r2SCAN+rVV10 predicts that LiIn2AsTe2 (I-4m2, No. 119) has an E_form of -0.6 eV per atom.
r2SCAN predicts that Co2NiSn6 (Immm, No. 71) has an E_form of 0.0 eV per atom.
r2SCAN gives Sc2HfIr (Cmcm, No. 63) an E_form of -0.6 eV per atom.
r2SCAN gives Mg2MoO5 (C2/m, No. 12) an E_form of -2.6 eV per atom.
r2SCAN predicts that CuSc15O16(SeO3)8 (P1, No. 1) has an E_form of -2.6 eV per atom.
r2SCAN gives V32N3 (P2/m, No. 10) an E_form of -0.3 eV per atom.
r2SCAN predicts that PdSi9 (R-3m, No. 166) has an E_form of -0.1 eV per atom.
r2SCAN predicts that NdNiAl (Pnma, No. 62) has an E_form of -0.5 eV per atom.
r2SCAN predicts that Li8Sr3Ca3Si4N12 (P2, No. 3) has an E_form of -1.1 eV per atom.
r2SCAN predicts that Sc2AsS (P4/nmm, No. 129) has an E_form of -1.9 eV per atom.
r2SCAN0 gives AuAl7F24 (P-1, No. 2) (nonmagnetic calculation) an E_form of -3.6 eV per atom.
r2SCAN gives Zn2H2O (I-4m2, No. 119) an E_form of -0.6 eV per atom.
r2SCAN predicts that Ni2Zn14Si17P31 (P2, No. 3) has an E_form of -0.4 eV per atom.
r2SCAN gives TlLaThTiO6 (P4/nmm, No. 129) an E_form of -3.3 eV per atom.
r2SCAN predicts that calcium magnesium silicide (CaMgSi) (P-62m, No. 189) has an E_form of -0.5 eV per atom.
B3LYP gives BeCd7SnSi7As12P4 (P1) an E_form of -0.2 eV per atom.
r2SCAN gives Hf2Re (Cmcm) an E_form of -0.3 eV per atom.
r2SCANh gives Mg2Zn9GaSe12 (Pm, No. 6) an E_form of -0.9 eV per atom.
r2SCAN+rVV10 gives Ac3BiS3 (P2_13, No. 198) an E_form of -2.1 eV per atom.
r2SCAN0 gives SrY2F8 (C2/m) an E_form of -4.5 eV per atom.
r2SCAN+rVV10 predicts that KRhP2O7 (P21/c) has an E_form of -2.1 eV per atom.
r2SCAN gives Ta3Cd (C2/m) an E_form of 0.1 eV per atom.
r2SCAN predicts that InGaTa4Te4 (P2/m, No. 10) has an E_form of -0.4 eV per atom.
r2SCAN gives Li2GeSe3 (Cmc2_1, No. 36) an E_form of -0.9 eV per atom.
r2SCAN predicts that TiTaN2 (P6_3/mmc, No. 194) has an E_form of -1.6 eV per atom.
r2SCAN gives Sr2CoN2 (I4/mmm, No. 139) an E_form of -0.7 eV per atom.
r2SCAN predicts that InAlP2 (Pmc2_1, No. 26) has an E_form of -0.6 eV per atom.
r2SCAN gives Y2Nb3N (P4/nmm, No. 129) an E_form of -0.6 eV per atom.
PBEsol predicts that Ca7Al4Ge6 (Cmmm) has an E_form of -0.6 eV per atom.
r2SCANh gives Al3BC (P6_3/mmc, No. 194) an E_form of -0.2 eV per atom.
r2SCAN+rVV10 gives In3SbSe3 (P3m1, No. 156) an E_form of -0.5 eV per atom.
r2SCAN predicts that Zn20Ge2Si18AsN39 (P1, No. 1) has an E_form of -0.8 eV per atom.